Calculated properties

At the rev-vdW-DF2 level, the cyclic surface species cyclo[C(CH₂CH₃)CH₂CH₂CHCH] on the mixed aluminum/ruthenium-terminated RuAl(110) face shows a Bader charge on the adsorbate (net) of -0.40 e, an adsorbate-induced work function change, one adsorbate per 1.01 nm² of -0.91 eV and an ω_max of the adsorbate (harmonic) of 3019 cm-1.